{"formula": "LaRuPd2Al4", "sg": "R-3m", "xc": "DFT-LDA", "density of states within about 0.4 eV of the Fermi level [states/eV per atom]": 0.436}
{"formula": "(10-10)-oriented Y2SnC surface", "sg": "P6_3/mmc", "case": "d_slab = 15.5 Å", "xc": "r2SCAN meta-GGA", "work function [eV]": 3.14}
{"formula": "Y3Sc2InN6", "sg": "Cmmm", "xc": "SevenNet-0 (machine-learned potential)", "shear modulus (Hill average) [GPa]": 93.72, "Young's modulus (Hill average) [GPa]": 239.1, "Poisson's ratio (Hill average)": 0.275, "longitudinal speed of sound in a polycrystal [km/s]": 7.301, "transverse speed of sound in a polycrystal [km/s]": 4.065, "elastic Debye temperature [K]": 565.2}
{"formula": "Pb2CdSnSe4", "sg": "P2/m", "case": "neutral Sn-on-Cd antisite (Sn(Cd)), 32-atom simulation cell", "xc": "r2SCAN meta-GGA", "calculated gap between filled and empty levels [eV]": 0.000}
{"formula": "(100)-oriented Fr2HgF2Cl2 surface", "sg": "I4/mmm", "case": "d_slab = 12.4 Å", "xc": "r2SCAN meta-GGA", "surface energy [J/m2]": 0.22}
{"formula": "YScIrNi", "sg": "F-43m", "case": "neutral Ir-on-Ni antisite (Ir(Ni)), 32-atom cell, chemical potentials of the pure elements", "xc": "r2SCAN meta-GGA", "formation energy [eV]": -1.00}
{"formula": "Sn2Cd3SeTe4", "sg": "I4/mmm", "xc": "DFT (PBEsol)", "volume [Å³/atom]": 27.7}
{"formula": "(010)-oriented Rb2AgNbS4 surface", "sg": "Fddd", "case": "d_slab = 10.1 Å", "xc": "rev-vdW-DF2", "ionization potential [eV]": 4.97}